DFT-r2SCAN run on Ba4 Ni1 (#43), V_Ba (q = 0) center (13-fold site), 30 atoms/cell finished: mean outward shift of the defect site's first shell of neighbours = 0.222 Å, largest shift of a host atom = 0.226 Å
DFT-HSE06 run on Nb2WMoSe8 (P3m1), Cr substituting for Nb (site 1 of 2), 1 in 8 finished: net spin moment of the cell = 0.976 μB, largest spin moment on one atom = 2.927 μB
DFT-PBEsol run on Ba7Bi3O2 (I4/mmm), W substituting for Bi (9-fold site), 1 in 6 finished: density of states within about 0.4 eV of the Fermi level = 0.445 states/eV per atom
DFT-PBEsol run on S5 Se1 Zn6 (#5), Se_i (q = 0) center, 36-atom simulation cell, with respect to the elemental phases finished: defect formation energy = 2.7 eV
DFT-HSE06 run on Ge4 Pd1 Pt2(10-11) slab (#166), 10.2 Å thick film finished: density of states within about 0.2 eV of the Fermi level = 0.337 states/eV per atom
r2SCAN+rVV10 run on aluminum arsenate(100) slab (#65), 9.0 Å thick film finished: surface energy = 2.9 J/m²
MACE-MPA-0 (machine-learned potential) run on Ag4 Cd1 Cu6 Zn1 (#38) finished: shear modulus (Hill average) = 26.55 GPa, Young's modulus (Hill average) = 73.10 GPa, highest zone-centre vibration of the computed cell = 187.3 cm⁻¹, Poisson's ratio (Hill average) = 0.377, longitudinal speed of sound in a polycrystal = 3.828 km/s, transverse speed of sound in a polycrystal = 1.703 km/s
r2SCAN+rVV10 run on Mn2 Pd3 (#139), Pt_Pd center (next to 5 Mn and 9 Pd), x_Pt = 16.7% (remark: not the ground state; doubtful: the cells may differ in a second way, such as a distortion that only some of them made, so their differences needn't come from the stated change) finished: density of states within about 0.4 eV of the Fermi level = 0.363 states/eV per atom, spin polarisation near the Fermi level = -23.91 %
MACE-MPA-0 (machine-learned potential) run on Hf3 Mo2 Pd1 (#65) finished: shear modulus (Hill average) = 57.80 GPa, Young's modulus (Hill average) = 154.4 GPa, Poisson's ratio (Hill average) = 0.336, longitudinal speed of sound in a polycrystal = 4.298 km/s, transverse speed of sound in a polycrystal = 2.139 km/s, elastic Debye temperature = 271.3 K
r2SCAN+rVV10 run on Ga1 Ge2 Mg1 Sr1 (#119), V_Ge (q = 0) center, 25 atoms/cell finished: density of states within about 0.4 eV of the Fermi level = 0.251 states/eV per atom
DFT-HSE06 run on Ba2 Ca1 S3(100) slab (#71), 6.4 Å thick film finished: electron affinity = 2.0 eV
DFT-HSE06 run on Ca2 O4 Zr1 (#55) finished: energy of formation = -3.3 eV per atom